Computed values

formula	symmetry	method	spin-splitting energy ΔE (VB) [meV]	valence-band spin-splitting strength α_v [eV Å]	SOC-induced conduction-band spin splitting [meV]	conduction band spin splitting parameter α_c [eV Å]
Rb3KAu2H6	No. 164	r²SCAN with spin–orbit coupling	0.00	0.00	0.00	0.00